According to r2SCAN meta-GGA, LaRuGe (lanthanum ruthenium germanide) (space group P4/nmm) has a V/N of 22.2 Å3/atom.
According to MACE-MPA-0 (machine-learned potential), CaYPd₄Mg₂ intermetallic (space group P6̄m2) has an isotropic shear modulus μ (Hill approximation) of 28.32 GPa, a Hill Young's modulus EH of 73.46 GPa, an elastic modulus C11 of 104.5 GPa, an elastic modulus C12 of 48.40 GPa, an elastic modulus C13 of 40.81 GPa and an elastic modulus C33 of 80.23 GPa.
According to DFT (PBEsol), Sr₂YS₃ (strontium yttrium sulfide) (space group P3̄m1) has an E_f of -2.17 eV atom⁻¹.
According to DFT (PBEsol), MgMnPt2 (space group Cmmm) (remark: doubtful: it relaxed to a cell whose proportions differ from the given one's by over 8%) has a density of states within about 0.4 eV of the Fermi energy of 0.404 states/eV per atom, a spin polarization P close to the Fermi level of 3.51 %, a highest phonon frequency at q = 0 for the cell used in the calculation of 310.0 cm^-1 and a maximum local spin moment of 3.790 μB.
According to r2SCAN meta-GGA, Na2Al2Se3S (space group P1) has a conduction-band effective mass of 0.25 m₀.
At the BEEF-vdW level, Ba2Cu3Ga (space group Pmm2) shows a density of states within about 0.2 eV of the Fermi energy of 0.660 states/eV per atom.
According to r2SCAN meta-GGA, Zr2In (space group P63/mmc) has a calculated band gap of 0.00 eV.
At the DFT (PBEsol) level, ZrSnO₄ (zirconium tin oxide) (space group Cmmm) (at p = 8 GPa) (remark: without LO-TO splitting) shows a highest optical phonon frequency at Γ of 790 cm^-1.